an extra In atom in amorphous La2O3, charge +2, mean over cells' lowest sites / r²SCAN (remark: a learned potential made the glass; an electronic state is unsure) / Bader charge of In: 1.16 e / net spin moment: 1 μB
amorphous oxide with a metal composition of In:Ga:Zn = 5:1:6, O atom (bonded to 2 In and 2 Zn; 3.92 Å from the defect) at interstitial H (charge -1; as H on metal; nearest metals Zn at 1.7 Å, In at 1.9 Å, Zn at 2.2 Å, Zn at 3.3 Å and In at 3.5 Å) / HSE06 on r2SCAN geometries (remark: such values missed their lab check; a learned potential made the glass; usually not the lowest form at this charge) / quadrupole coupling C_Q of ¹⁷O: -3.35 MHz
clean TiN(100), Si atom (bonded to 3 H and Cl, and to N of the surface) of intact adsorbed SiH3Cl, coverage 0.86 × 10¹⁴ cm⁻² / r2SCAN on r2SCAN+rVV10 geometries (remark: at best metastable, as a reacted form is lower) / Bader charge of Si (ground state): 2.72 e / Bader charge of Si (with the core hole, counting its charge): 1.70 e / adsorbate's gain of Bader electrons with the core hole (which overstates the charge transfer): 0.79
wurtzite gallium nitride, Mn_Ga–Sc_Ga, charge -1, spin 5/2, about Cs symmetry, nucleus: N with 3 Ga at 1.90 to 1.91 Å and 1 Mn at 2.07 Å, 2.07 Å from the atom with the most spin / PBEsol on HSE06 geometries / isotropic ¹⁴N hyperfine coupling a: 1.42 MHz / axial ¹⁴N hyperfine coupling b (A∥ = a + 2b): 0.37 MHz / quadrupole coupling eQVzz/h of ¹⁴N: -1.32 MHz / net spin on the atom (in its Voronoi cell): 0.089 electrons
alpha-alumina in R-3c, Hf_Al–H_i, charge +1, spin 1/2, about C1 symmetry, nucleus: O with 3 Al at 1.86 to 1.99 Å, 1 Hf at 2.00 Å and 1 H at 2.10 Å, 2.1 Å from the atom with the most spin, mean of 2 alike / r2SCAN on HSE06 geometries (remark: this charge is never the stable one; the sign means little, as η is near 1) / quadrupole coupling eQVzz/h of ¹⁷O: 2.26 MHz
amorphous oxide with a metal composition of In:Ga:Zn = 1:2:1, In atom (bonded to 6 O; 3.93 Å from the defect) at interstitial H (charge -1; as a hydroxyl; nearest metals Ga at 2.5 Å, Ga at 2.5 Å, Ga at 2.8 Å, In at 2.8 Å and In at 3.0 Å) / LAK on r2SCAN geometries (remark: such values missed their lab check, which had only other elements; a learned potential made the glass; it may ionize in a larger cell; metals trap two of the electrons, and in HSE06 such forms are almost never as stable as charge +1; includes a lasting rearrangement of the glass) / quadrupole coupling C_Q of ¹¹⁵In: -193 MHz
the aqueous cleavage of the Si-N bond of SiF3-N(CH3)SiH3 (a cluster model of SiCN) by H3PO4, 3 further explicit waters, etchant at 1 mol/L, associative path / LC-ωPBE-D3(BJ)/SMD//B3LYP-D4 (remark: this method missed its lab check; rough, as its top isn't a saddle; ωB97M-V's Si-N barriers are far below those from measured etch rates) / Gibbs energy barrier at 25 °C (largest rise from the reactants or any minimum reached first): 49.7 kJ/mol / log10 of the Eyring rate per bond in s⁻¹ (25 °C, 1 mol/L of etchant): 4.1
Mn occupying an Al site at the coincidence-site-lattice Σ9 (221)[1-10] symmetric tilt boundary in CsCl-type RuAl, solute coverage of one atom per 0.80 nm² / PBEsol (remark: not checked against measurements; the fracture surfaces are metastable) / Rice-Wang change in the work of separation per solute atom (negative if embrittling) (solute at its most stable site on either fracture surface): -0.07 eV
Ge(100)-(2×1), with one SH and one H on each dimer, and every SH on the same side of the row, etch step (*Ge)2(*GeH)Ge(SH) + H2O(g) + H2O(g) → (*Ge)(*GeH)Ge(OH)(SH) + *GeH + H2O(g) (H2O breaking the Ge-Ge back bond, with a second H2O as the proton's relay), at a site where one Ge atom starts bonded to S at 2.26, Ge at 2.45, Ge at 2.46, Ge at 2.50 Å, 1.28 nm² cell / transition-state theory on ωB97M-V//r2SCAN+rVV10 (remark: r2SCAN+rVV10 missed its lab check on barriers) / log10 of the rate constant of crossing the barrier in s⁻¹ (from the adsorbed state, 25 °C): -26.4 / log10 of the rate constant of crossing the barrier in s⁻¹ (from the adsorbed state, 250 °C): -10.2 / log10 of the rate constant of crossing the barrier in s⁻¹ (from the adsorbed state, 600 °C): -1.6
substitutional C on the Ga site near the interface of Al2O3 on GaN(0001), d = 1.3 Å into GaN, interface 1: Ga-polar GaN(0001)/Al2O3 / HSE06 (remark: one site in one model; one charge is only metastable; this method missed its lab check) / transition level above valence band of GaN (0/-1): 3.54 eV
SiO2 on Si0.75Ge0.25(001) strained to the silicon lattice, Si dangling bond (backed by two Si and one Ge, a model of the Pb1 centre) with added S near the interface, distance from interface 1 into the Si0.75Ge0.25: 1.0 Å / TASK (remark: one site in one model; shallow levels aren't counted; a lower structure may be missing; the passivant also bonds to other atoms; its rebonding leaves an atom further out short of a bond; its depth differs with its charge) / stable charge with the Fermi level at the VBM of Si0.75Ge0.25: 0.00 e / stable charge with the Fermi level at the CBM of Si0.75Ge0.25: -1 e
a-InGaO (In:Ga = 3:1), Ga atom (neighbours O at 1.82, 1.83, 1.88 and 1.94 Å; nearest metal In at 3.03 Å), no defects, quench #8 / r2SCAN ΔSCF (remark: not checked against measurements; a learned potential made the glass) / core-level Ga 2p binding-energy shift (relative to its element's mean in the defect-free film): 0.20 eV
N dangling bond back-bonded to two Si with H added, near the interface of Si3N4 with the polar faces of GaN, a-Si3N4/GaN(0001) Ga-face, interface 1, 2.7 Å into the a-Si3N4 / r²SCAN (remark: one site in one model; a lower structure may be missing; not checked against measurements) / binding energy (positive if bound) relative to interstitial H 1.8 Å into the amorphous Si3N4 (Fermi level at mid-gap of GaN): 0.30 eV / binding energy (positive if bound) relative to interstitial H 1.8 Å into the amorphous Si3N4 (Fermi level at the CBM of GaN): 0.30 eV
amorphous oxide with a metal composition of In:Ga:Zn = 2:3:1, O atom (neighbours Zn at 2.06 Å (which has 5 O), In at 2.14 Å (5 O), In at 2.17 Å (6 O), In at 2.30 Å (6 O)), melt-quench model no. 8, without defects, 1 eV smearing, energy calibration from the experimental ZnO peak position / LAK with a full core hole on r2SCAN geometries (remark: such values missed their lab check; a learned potential made the glass) / onset of the O K-edge absorption (where the cross-section reaches 0.25 Mb): 531.75 eV / centroid of the O K-edge absorption (over 528 to 548 eV): 538.05 eV / peak energy of the O K-edge absorption (1st of 3 peaks): 533.5 eV / peak energy of the O K-edge absorption (2nd of 3 peaks): 538.8 eV / peak energy of the O K-edge absorption (3rd of 3 peaks): 542.5 eV
amorphous Ga-Zn oxide (Ga:Zn = 1:5), O vacancy with one H 2.4 Å away (charge 0; as H on metal; the missing O was bonded to 1 Ga and 3 Zn; the metals nearest to the vacant site are Ga at 1.7 Å, Zn at 2.1 Å, Zn at 2.1 Å, Zn at 2.5 Å and Ga at 3.2 Å) / LAK on r2SCAN geometries (remark: not checked against measurements; a learned potential made the glass; this form is never the stable one in HSE06) / standard deviation of the whole ESR pattern from In, Ga and H hyperfine splittings: 90.0 mT / standard deviation of the whole ESR pattern from In, Ga and H hyperfine splittings (without the nucleus that adds most): 1.1 mT / participation ratio of the spin (as a share of a cell of about 150 atoms): 0.039
zircon-type hafnium silicate, Al_Si–Ti_Hf, charge +1, spin 1, about C1 symmetry, nucleus: Hf with 8 O at 2.05 to 2.29 Å, 2.2 Å from the atom with the most spin / HSE06 (remark: hardly checked against measurements for such a metal; the isotropic part lacks core polarization) / isotropic ¹⁷⁷Hf hyperfine coupling a: -7.05 MHz / axial ¹⁷⁷Hf hyperfine coupling b (A∥ = a + 2b): -0.39 MHz
cubic diamond (carbon), Co_C defect, charge -2, spin 3/2, about Td symmetry, nucleus: C with 4 C at 1.54 Å, 3.56 Å from the atom with the most spin, mean of 6 alike / HSE06 / isotropic ¹³C hyperfine coupling a: -0.35 MHz / axial ¹³C hyperfine coupling b (A∥ = a + 2b): 0.38 MHz / net spin on the atom (in its Voronoi cell): -0.001 electrons / net p spin on the atom (in its PAW sphere): -0.001 electrons
amorphous oxide with a metal composition of In:Ga:Zn = 1:4:1, Ga atom (bonded to 4 O at 1.82 to 1.88 Å) (the 3rd highest in coupling of 3 such), no defects, quench #6 / HSE06 on r2SCAN geometries (remark: such values missed their lab check; a learned potential made the glass) / quadrupole coupling C_Q of ⁷¹Ga: -13.3 MHz
ditantalum nitride (Ta2N) in P-31m, In_N defect, most favorable crystallographically distinct site / RPBE on r2SCAN geometries (remark: not checked against measurements) / solution energy (against bulk In and N2): 9.75 eV
Al(111) (clean surface), ordered monolayer of C6H6O (R-OH → RO* + ½ H2, R = phenyl), molecular coverage 4.15 nm⁻², 2 per periodic cell / rev-vdW-DF2 (remark: this kind of calculation missed its lab check; such changes were mostly too negative; a thicker slab binds a little more weakly) / change in work function on coating: -0.26 eV
dissociation of adsorbed SiH2F into adsorbed SiH2 and F on Pt(111) / harmonic transition-state theory on optB88-vdW//rev-vdW-DF2 (remark: the same calculation in rev-vdW-DF2 missed its lab check on barriers; only an estimate, as no saddle converged; further bonds break past the saddle) / log10 of the forward rate constant in s⁻¹ (200 °C): -2.3 / log10 of the forward rate constant in s⁻¹ (300 °C): 0.4 / log10 of the forward rate constant in s⁻¹ (400 °C): 2.3
rupture of the Si–N linkage of Si(NH2)(OH)2-NH2, a molecular model of silicon nitride, by HF together with H3PO4 in aqueous medium, 1 M pre-complexed etchant, +3 explicit H2O, associative route / ωB97M-V/SMD//B3LYP-D4 (remark: this method missed its lab check; ωB97M-V's Si-N barriers are far below those from measured etch rates) / gas-phase electronic part of the Gibbs energy barrier at 25 °C: 114.3 kJ/mol / continuum solvation part of the Gibbs energy barrier at 25 °C: -33.1 kJ/mol / zero-point part of the Gibbs energy barrier at 25 °C: -12.9 kJ/mol / thermal enthalpy part of the Gibbs energy barrier at 25 °C: 3.0 kJ/mol / entropic (-TΔS) part of the Gibbs energy barrier at 25 °C: -8.5 kJ/mol
Pd-Al compound Pd2Al3 in P-3m1, hP5 Ni2Al3-type / r²SCAN / Bader charge of Al (on the site beside 5 Pd and 6 Al): 1.71 e / Bader charge of Al (on the site beside 6 Pd and 6 Al): 1.80 e
reactant complex of the gas-phase oxidative addition Rh(EtCp)(CO) + PH3 → RhH(EtCp)(PH2)(CO), singlet spin state / ωB97X-D3(BJ) / entropy at 298 K and 1 bar relative to the separated reactants: -157.4 J/(mol K) / total Hirshfeld charge on the first reactant's atoms: -0.11 e
AlH2F adsorbed on Al-terminated Ni2Al3(10-11) / r2SCAN+rVV10//rev-vdW-DF2 (remark: the same calculation in rev-vdW-DF2 missed its lab check) / adsorption energy (negative if bound): -2.52 eV / formation energy (against Al(s), HF(g) and H2(g)): -2.85 eV
wurtzite AlN in P63mc, Ga on Al's site next to a vacancy of N, charge 0, spin 1/2, about C1 symmetry, nucleus: Al with 3 N at 1.88 to 1.91 Å, 3.09 Å from the atom with the most spin / PBEsol on HSE06 geometries (remark: the isotropic part lacks core polarization) / isotropic ²⁷Al hyperfine coupling a: 114 MHz / axial ²⁷Al hyperfine coupling b (A∥ = a + 2b): 8.23 MHz
tetragonal strontium titanate, Ru_Ti defect, charge +2, spin 1, about C1 symmetry, nucleus: Ti with 6 O at 1.88 to 2.01 Å, 3.93 Å from the atom with the most spin / PBEsol on HSE06 geometries (remark: hardly checked against measurements for such a metal; some of the distortion may be the host's own) / isotropic ⁴⁷Ti hyperfine coupling a: 0.72 MHz / axial ⁴⁷Ti hyperfine coupling b (A∥ = a + 2b): -0.05 MHz
H_i close to the Ge(001)–GeO2 boundary, 7.7 Å from interface 2 into the Ge, q = +1: bonded to 2 Ge, q = -1: bonded to 1 Ge / HISS (remark: one site in one model; its depth differs with its charge; the same calculation in HSE06 missed its lab check) / transition level above valence band of Ge (+1/-1): 0.57 eV
reaction Cu(P(CH3)3)(acac)* → Cu(P(CH3)3)* + acac* on Al-terminated θ-CuAl2(001) precovered with 10.9 Al per nm², 1.83 nm² cell, acac: acetylacetonate / harmonic transition-state theory on rev-vdW-DF2 (remark: this method missed its lab check on clean surfaces' barriers; the saddle has no imaginary mode on a rigid slab; an earlier saddle may be higher) / log10 of the reaction probability per collision from the gas (300 °C): 0.0
bixbyite In2O3(001) capped with amorphous Al2O3, O vacancy with added Cl (charge +1; 2.5 Å into the bixbyite In2O3 from the interface; nearest its centre are Cl at 0.0 Å, In at 2.4 Å and In at 2.5 Å) in a stack / PBEsol on HSE06 geometries (remark: atoms' shifts narrowly missed their lab check; one small model of the interface; includes a wider rearrangement of the stack) / initial-state In 3d binding-energy shift caused by the defect (one atom 2.4 Å from the defect's centre): 0.32 eV / initial-state In 3d binding-energy shift caused by the defect (mean over 2 atoms 2.5 Å from the defect's centre): 0.54 eV / initial-state O 1s binding-energy shift caused by the defect (one atom 2.7 Å from the defect's centre): -0.04 eV / initial-state In 3d binding-energy shift caused by the defect (one atom 2.8 Å from the defect's centre): 0.19 eV / initial-state O 1s binding-energy shift caused by the defect (one atom 2.8 Å from the defect's centre): 0.32 eV / initial-state O 1s binding-energy shift caused by the defect (one atom 2.9 Å from the defect's centre): -0.39 eV
amorphous oxide with a metal composition of In:Ga:Zn = 10:1:1, O vacancy holding one H (charge -1; with two electrons trapped on metals) / r²SCAN (remark: not checked against measurements; a learned potential made the glass; without the cell's charged background, about 0.2 eV higher per unit of positive charge; with the core hole its sign may differ; most sites may ionize in a larger cell; some sites aren't minima in HSE06; some sites include a lasting rearrangement of the glass; most sites are probably less stable than at charge +1) / initial-state O 1s binding-energy shift (averaged over the O within 4 Å of the defect, relative to the same atoms without it, mean over 23 sites): -0.03 eV / initial-state O 1s binding-energy shift (averaged over the O within 4 Å of the defect, relative to the same atoms without it, lowest of 23 sites): -0.16 eV / initial-state O 1s binding-energy shift (averaged over the O within 4 Å of the defect, relative to the same atoms without it, highest of 23 sites): 0.21 eV
NbP in I41md, free-standing 0.66 nm thick (112) film, 6 atomic layers, unlike faces with the top one Nb-terminated, with 3.4 F atoms/nm² adsorbed in an ordered layer on the top face, 300 K, current along [11-1] / RPBE on rescaled r2SCAN geometries (remark: not checked against measurements; functionals differ widely on its moments) / ballistic conductance per width (Fermi level shifted by -0.2 eV): 1.92 G₀/nm / ballistic conductance per width (Fermi level shifted by -0.1 eV): 1.88 G₀/nm / ballistic conductance per width (Fermi level shifted by +0.1 eV): 2.47 G₀/nm / ballistic conductance per width (Fermi level shifted by +0.2 eV): 1.98 G₀/nm